Computed values

Q: What does r2SCAN-D4//PBE0-D3(BJ) give for the gas-phase reaction SiCl3(NHMe) → SiHCl3 + HN=CH2 (remark: not checked against measurements)?
A: The ΔrH(298 K) is 187.9 kJ/mol.

Q: What does PBE0-D3(BJ) give for the gas-phase reaction TeH(iBu) → Te + isobutane (remark: not checked against measurements; spin-orbit coupling is treated only roughly)?
A: The ΔrH(298 K) is 77.1 kJ/mol and the ΔrS(298 K, 1 bar) is 108 J/(mol K).